DFT results

According to DFT-r2SCAN, the (100) face of ordered Hg0.5Cd0.5O [C2/m] (top layer O, then HgCd) has a calculated Eg,surf of 0.57 eV. According to r²SCAN with HSE06 band edges, ordered AgCd0.5Zn1.5GaS4 [P1] has a p-type doping limit above the VBM of 0.68 eV and a depth of the n-type pinning level below EC of 0.71 eV.